Calculated properties

crystal & symmetry & functional & total magnetic moment per atom [μB/atom] \\
\hline
Fe2PtPd & Pmm2 & DFT-PBE & 1.59 \\
sodium chromium manganese oxide (NaCr4Mn3O12) & Im-3, #204 & DFT-r2SCAN & 1.10 \\